1. cubic Sn3SrSe4 in Pm-3m: PBEsol Debye characteristic temperature from elastic data 238.4 K
2. trigonal CdPb2Se3 in P-3m1: PBEsol Debye characteristic temperature from elastic data 193.2 K